{"formula": "tungsten silicide (WSi2)", "sg": "I4/mmm", "case": "Co_i diffusion", "xc": "RPBE on r2SCAN geometries", "remark": "not checked against measurements; may not be converged with the cell's size", "solution energy at the highest saddle (against bulk Co) [eV]": 5.66}
{"formula": "molybdenum silicide (MoSi2)", "sg": "I4/mmm", "case": "Ag_i diffusion", "xc": "RPBE on r2SCAN geometries", "remark": "not checked against measurements; may not be converged with the cell's size", "solution energy at the highest saddle (against bulk Ag) [eV]": 8.78}